## monoclinic Cr<sub>2</sub>Mo<sub>3</sub>N<sub>6</sub> [Cm, monoclinic]
r2SCAN results
formation enthalpy: -0.73 eV/atom

## tetragonal Ge<sub>2</sub>SiSr<sub>2</sub> [P4<sub>2</sub>/mcm, tetragonal]
r2SCAN results
volume per atom: 27.9 Å3/atom